Calculated properties

Task: estimate the CHGNet 0.3.0 (machine-learned potential) result for monoclinic Hf2TiTaO8 (space group P2, No. 3).
Answer: polycrystalline shear modulus in the Voigt-Reuss-Hill approximation 26.00 GPa, Young's modulus E in the Hill approximation 73.69 GPa, Poisson's ratio ν_H in the Hill approximation 0.417, v_L (polycrystal) 4.994 km s⁻¹, transverse elastic wave velocity in the polycrystal 1.883 km s⁻¹ and Debye temperature from elastic constants 267.4 K

Q: What does HSE06 give for tetragonal ordered Li2Zr0.5Ti0.5SiO5 (space group P4mm, No. 99) (-1.2% biaxial strain in the (001) plane)?
A: The theoretical smallest direct gap is 5.558 eV.

Q: What does PBEsol give for tetragonal Fe9Co5Ni2 (space group P4/mmm, No. 123) (-3.6% uniaxial strain along [100], other dimensions held) (remark: doubtful)?
A: The energy difference ΔE with respect to the unstrained lattice is 12.56 meV/atom.

Task: estimate the RPBE result for CsCl-type rubidium iodide (+2% biaxial strain in the (001) plane, other dimensions held).
Answer: energy difference ΔE with respect to the unstrained lattice 2.715 meV/atom and avg. in-plane stress (+ = tension) 0.415 GPa